Computed values

With DFT (r2SCAN), we obtain for interstitial H at the Σ3 (111)[1-10] symmetric tilt grain boundary in bcc Mo (one H atom per 0.17 nm² of boundary, pulled along its normal at 0 K with the lateral lattice held, 30-site bicrystal 4.5 Å across at its narrowest with boundaries 14 Å apart, strain counted from the clean bicrystal's length) (remark: not fully relaxed) a maximum void radius (center to nearest nucleus) at 18% strain of 2.7 Å and a largest lateral slip between neighbouring atoms (at 18% strain) of 1.8 Å.